Na$_2$NiV$_3$O$_{10}$ in Pm; PBE+U; largest on-site spin moment: 1.810 Bohr magnetons